Computed values

With RPBE at r2SCAN's lattice, we obtain for the $\mathrm{Si_{Y}}$–$\mathrm{O_{i}}$ complex in bixbyite yttrium oxide (charge +1, C1 symmetry, local vibrational mode: the 3rd highest of 5) (remark: its lab check passed, but had no case like this) a harmonic wavenumber ν̃ of 835 cm-1.
Calculations on the band of the Mo-O stretch of O bonded to Hf and Mo (one mode per cell) at the reacting site after the step O-MoO2Cl* + H2O → O-MoO2(OH)* + HCl (earlier: MoO2Cl2 binds at O-H and loses Cl as HCl) on hydroxylated m-HfO$_2$($\bar{1}$11) with 2.3 terminal and 2.3 bridging OH groups per nm² (1.3 nm² surface cell) with rev-vdW-DF2 (remark: such values missed their lab check in r2SCAN+rVV10; the product may have lower forms) yield a band position (harmonic approximation) of 801 cm-1.
With PBEsol, we obtain for the band of the Hf-Cl stretch of Cl bonded to Hf (mixed with the wag of NH2 bonded to Si; the higher in wavenumber of 2 such; 2 modes per cell) at the reacting site after the step N-H* + HfCl4 → N-HfCl3* + HCl on β-Si$_3$N$_4$(10$\bar{1}$0) functionalized with NH$_2$ at 4.5/nm² and NH at 4.5/nm² (1.3 nm² surface cell) (remark: such values missed their lab check in r2SCAN+rVV10; the product may have lower forms; less sure, as it couples to atoms that were held) an intensity-weighted centroid of the harmonic frequencies of 381 cm-1.
Calculations on the band of the O-H stretch of hydrogen-bonded OH bonded to two Al (the lower in wavenumber of 2 such; one mode per cell) at the reacting site after the step O-H* + Si(nPr)Cl3 → O-Si(nPr)Cl2* + HCl on hydroxylated α-Al2O3(0001), with 15.3 bridging OH per nm² (1.4 nm² cell) with r2SCAN+rVV10 (remark: such values missed their lab check in r2SCAN+rVV10; the product may have lower forms) yield a band position (harmonic approximation) of 3684 cm-1 and a harmonic frequency with H replaced by D of 2682 cm-1.